Calculated properties

RPBE on rescaled r2SCAN geometries predicts that a freestanding [111]-oriented nanowire, 0.81 nm in diameter, of RhAl (space group Pm-3m) (20 atoms per repeat, as Al10Rh10) has a g(EF), electronic density of states per atom at the Fermi level of 0.342 states/(eV atom).
r2SCAN on PBEsol geometries gives random substitution of nitrogen by boron in HfN (space group Fm-3m) (2.9 per 100 lattice sites, or 6% of the N sites) a g(EF), electronic density of states per atom at the Fermi level of 0.30 states/(eV atom).
r²SCAN predicts that a freestanding [100]-oriented nanowire, 1.32 nm in diameter, of Ta (space group Im-3m) (25 atoms per repeat) (remark: magnetic here, unlike the bulk, perhaps spuriously; functionals differ widely on its moments) has a g(EF), electronic density of states per atom at the Fermi level of 1.12 states/(eV atom).
PBEsol on rescaled r2SCAN geometries predicts that a free-standing 0.42 nm diameter [100] nanowire of TiSi (space group Pnma) (6 atoms per repeat, as Ti3Si3) (remark: partly reconstructed from the ideal cut) has a N(EF) (with broadening, EF within the gap) of 0.0629 states/(eV atom).
GGA-PBEsol gives random substitution of silicon by phosphorus in CoSi (space group P2_13) (12.0 per 100 lattice sites, or 24% of the Si sites) a g(EF), electronic density of states per atom at the Fermi level of 0.52 states/(eV atom).
PBEsol on rescaled r2SCAN geometries gives a freestanding [10-10]-oriented nanowire, 0.61 nm in diameter, of Ru (space group P6_3/mmc) (10 atoms per repeat) (remark: functionals differ widely on its moments) a g(EF), electronic density of states per atom at the Fermi level of 1.59 states/(eV atom).
PBEsol + non-self-consistent spin-orbit coupling on rescaled r2SCAN geometries predicts that a free-standing (110) slab, 0.91 nm thick, of MoSi2 (space group I4/mmm) (4 atomic layers) has a g(EF), electronic density of states per atom at the Fermi level of 0.330 states/(eV atom).
r2SCAN on PBEsol geometries predicts that randomly placed Si atoms on Co sites in CoSi2 (space group Fm-3m) (12.1 per 100 lattice sites, or 36% of the Co sites) (remark: a cell changed shape, which a film might not allow) has a g(EF), electronic density of states per atom at the Fermi level of 0.26 states/(eV atom).
LDA on PBEsol geometries predicts that randomly distributed O interstitials in NiAl (space group Pm-3m) (2.8 per 100 lattice sites) (remark: not fully relaxed) has a g(EF), electronic density of states per atom at the Fermi level of 0.38 states/(eV atom).
LDA on PBEsol geometries gives a random distribution of tungsten vacancies in WC (space group P-6m2) (5.9 per 100 lattice sites, or 12% of the W sites) (remark: some light atoms bonded to each other) a g(EF), electronic density of states per atom at the Fermi level of 0.29 states/(eV atom).
GGA-PBEsol gives antisite disorder in RuSi (space group Pm-3m) (long-range order parameter 0.51, where 1 is ordered and 0 random) (remark: the lattice partly rebuilt itself on relaxing; a cell changed shape, which a film might not allow) a g(EF), electronic density of states per atom at the Fermi level of 0.44 states/(eV atom) and a ΔE per atom with respect to the ideal crystal of 0.329 eV/atom.
PBEsol on rescaled r2SCAN geometries gives a free-standing 0.8 nm diameter [110] nanowire of NbAs (space group I41md) (14 atoms per repeat, as Nb7As7) (remark: partly reconstructed from the ideal cut) a g(EF), electronic density of states per atom at the Fermi level of 0.384 states/(eV atom).
r²SCAN predicts that a free-standing 0.48 nm diameter [110] nanowire of WSi2 (space group I4/mmm) (6 atoms per repeat, as W2Si4) (remark: partly reconstructed from the ideal cut; magnetic here, unlike the bulk, perhaps spuriously; another spin state competes) has a g(EF), electronic density of states per atom at the Fermi level of 0.287 states/(eV atom).
GGA-PBEsol gives randomly placed interstitial O atoms in TaSi2 (space group P6222) (12.2 per 100 lattice sites) (remark: the interstitials may not be on their most stable site) a g(EF), electronic density of states per atom at the Fermi level of 0.31 states/(eV atom).
GGA-PBEsol gives a free-standing 1.39 nm thick (0001) film of Co (space group P63/mmc) (7 atomic layers) a g(EF), electronic density of states per atom at the Fermi level of 0.852 states/(eV atom).
RPBE on rescaled PBEsol geometries predicts that a freestanding [111]-oriented nanowire, 0.58 nm in diameter, of Pt (space group Fm-3m) (12 atoms per repeat) (remark: its moments gain little, and may vanish with more k-points) has a g(EF), electronic density of states per atom at the Fermi level of 2.16 states/(eV atom).
PBEsol on rescaled r2SCAN geometries gives a free-standing 1.28 nm thick (100) film of NiSi (space group Pnma) (20 atomic layers, both faces Si-terminated and cut 0.87 Å above the next Ni layer) a g(EF), electronic density of states per atom at the Fermi level of 0.440 states/(eV atom).
GGA-PBEsol predicts that random substitution of silicon by niobium in NbSi2 (space group P6_222) (3.2 per 100 lattice sites, or 5% of the Si sites) has a g(EF), electronic density of states per atom at the Fermi level of 0.41 states/(eV atom).
r2SCAN on PBEsol geometries gives randomly placed Si vacancies in HfSi2 (space group Cmcm) (5.9 per 100 lattice sites, or 9% of the Si sites) a g(EF), electronic density of states per atom at the Fermi level of 0.28 states/(eV atom).
PBEsol on rescaled r2SCAN geometries gives a free-standing (110) slab, 2.29 nm thick, of Rh (space group Fm-3m) (17 atomic layers) (remark: functionals differ widely on its moments) a g(EF), electronic density of states per atom at the Fermi level of 1.41 states/(eV atom).
r2SCAN on PBEsol geometries predicts that random substitution of titanium by aluminum in Al3Ti (space group I4/mmm) (D022 structure, 12.0 per 100 lattice sites, or 48% of the Ti sites) (remark: a cell changed shape, which a film might not allow) has a g(EF), electronic density of states per atom at the Fermi level of 0.41 states/(eV atom).
PBEsol on rescaled r2SCAN geometries gives a freestanding [110]-oriented nanowire, 0.59 nm in diameter, of RhSi (space group P2_13) (14 atoms per repeat, as Rh7Si7) a g(EF), electronic density of states per atom at the Fermi level of 0.656 states/(eV atom).
PBEsol on rescaled r2SCAN geometries gives a free-standing 1.75 nm thick (0001) film of MoP (space group P-6m2) (11 atomic layers, both faces Mo-terminated, with 5.5 O atoms/nm² adsorbed in an ordered layer on the top face) a N(EF) per atom of the conductor of 0.477 states/(eV atom).
r²SCAN predicts that a free-standing (100) slab, 0.45 nm thick, of IrAl (space group Pm-3m) (3 atomic layers, both faces Al-terminated) has a g(EF), electronic density of states per atom at the Fermi level of 0.625 states/(eV atom).
PBEsol on rescaled r2SCAN geometries gives a free-standing 0.78 nm diameter [111] nanowire of Al3Sc (space group Pm-3m) (20 atoms per repeat, as Al15Sc5) (remark: run without spin, though it may be magnetic) a g(EF), electronic density of states per atom at the Fermi level of 0.530 states/(eV atom).
PBEsol + non-self-consistent spin-orbit coupling on rescaled r2SCAN geometries predicts that a free-standing (110) slab, 1.05 nm thick, of RuAl (space group Pm-3m) (5 atomic layers) (remark: functionals differ widely on its moments) has a g(EF), electronic density of states per atom at the Fermi level of 0.977 states/(eV atom).
PBEsol + non-self-consistent spin-orbit coupling on rescaled r2SCAN geometries gives a free-standing 1.04 nm diameter [110] nanowire of W (space group Im-3m) (24 atoms per repeat) (remark: run without spin, though it may be magnetic) a g(EF), electronic density of states per atom at the Fermi level of 0.921 states/(eV atom).
GGA-PBEsol predicts that a random distribution of silicon vacancies in ZrSi2 (space group Cmcm) (5.9 per 100 lattice sites, or 9% of the Si sites) has a g(EF), electronic density of states per atom at the Fermi level of 0.31 states/(eV atom).
GGA-PBEsol gives a random distribution of aluminum vacancies in TiAl (space group P4/mmm) (11.8 per 100 lattice sites, or 24% of the Al sites) (remark: the lattice partly rebuilt itself on relaxing; a cell changed shape, which a film might not allow) a g(EF), electronic density of states per atom at the Fermi level of 0.96 states/(eV atom).
PBEsol + non-self-consistent spin-orbit coupling on rescaled r2SCAN geometries predicts that a free-standing (111) slab, 0.71 nm thick, of Au (space group Fm-3m) (3 atomic layers) has a g(EF), electronic density of states per atom at the Fermi level of 0.346 states/(eV atom).
RPBE on rescaled r2SCAN geometries gives a free-standing (111) slab, 1.82 nm thick, of Mo (space group Im-3m) (20 atomic layers) a g(EF), electronic density of states per atom at the Fermi level of 0.567 states/(eV atom).
RPBE on rescaled r2SCAN geometries predicts that a free-standing (111) slab, 4.04 nm thick, of NiSi2 (space group Fm-3m) (39 atomic layers, both faces Si-terminated and cut 0.78 Å above the next Ni layer) has a g(EF), electronic density of states per atom at the Fermi level of 0.311 states/(eV atom).